First-principles data

Q: What does DFT (PBEsol) give for the band of the symmetric N-H stretch of hydrogen-bonded NH2 bonded to Si (one mode per cell) at the reacting site after the step N-H* + Hf(NEtMe)4 → N-Hf(NEtMe)3* + HNEtMe on α-cristobalite SiO2(101) with a surface NH2 density of 4.9 nm⁻² (supercell cross-section 1.6 nm²) (remark: one of several forms of this termination; the product may have lower forms)?
A: The mean length of the stretching bonds is 1.029 Å.

Task: estimate the rev-vdW-DF2 result for the band of the P-H stretch of PH2 bonded to Si (2 modes per cell) at the reacting site after the step PH3(g) → PH2* + H* (at two bonded surface atoms (bare Si and bare Si)) on otherwise H-covered Si(110) (1.3 nm² cell) (remark: the product may have lower forms).
Answer: mean length of the stretching bonds 1.432 Å